α-cristobalite SiO2(101) with 4.9 Cl per nm², aniline adsorbed, 1.63 nm² cell
functional: ωB97M-V//r2SCAN+rVV10
remark: not checked against measurements
molecular adsorption energy, E(surface + molecule) − E(surface) − E(molecule): -0.47 eV